First-principles data

With r2SCAN meta-GGA, we obtain for KHgF3 (Pm-3m) an energy of formation of -2.1 eV per atom.

Calculations on Tl2SeCl4Br2 (I4/mmm) ((001) plane strained biaxially by +1.5%) with HSE06 hybrid DFT yield a calculated smallest direct gap of 3.223 eV, a hole mass (harmonic mean over directions) of 1.645 m_e, an energy relative to the unstrained cell of 0.624 meV/atom and a mean in-plane stress, positive in tension of 0.280 GPa.

Calculations on BaCa2Hg4 (Immm) with r2SCAN meta-GGA yield a volume of 30 Å³ per atom.

Calculations on La3Cu (Imm2) with r2SCAN meta-GGA yield a volume of 30 Å³ per atom.